| compound | case | method | remark | Zn 2p binding energy relative to the average for zinc in the defect-free film [eV] |
|---|---|---|---|---|
| amorphous InGaZnO4 (cooled at 3 K/ps) | Zn atom (neighbours O at 1.93, 1.99, 2.02 and 2.03 Å; nearest metal Zn at 3.03 Å; 2.16 Å from the defect) at an O vacancy (charge +2; the missing O was bonded to 2 Ga and 2 Zn; nearest metals Ga at 2.1 Å, Zn at 2.2 Å, Zn at 2.3 Å, Ga at 2.3 Å and In at 3.4 Å) | HSE06 ΔSCF on r2SCAN geometries | not checked against measurements; a learned potential made the glass; without the cell's charged background, about 0.2 eV higher per unit of positive charge | 0.30 |